Compound	Case	Functional	Remark	Highest harmonic wavenumber of H [cm-1]	Bader charge of H [e]
interstitial hydrogen in amorphous indium gallium magnesium oxide (In:Ga:Mg = 1:1:1)	charge -1, H coordinated by In at 1.80 Å and Mg at 2.00 Å, nearest-neighbour O of H at 2.48 Å	r²SCAN	a learned potential made the glass; this method's wavenumbers just missed their lab check	1720	-0.56
interstitial hydrogen in amorphous indium aluminum zinc oxide (In:Al:Zn = 3:1:2)	charge -1, H coordinated by In at 1.73 Å and Zn at 1.94 Å, nearest-neighbour O of H at 2.28 Å	r²SCAN	a learned potential made the glass; this method's wavenumbers just missed their lab check	1769	-0.39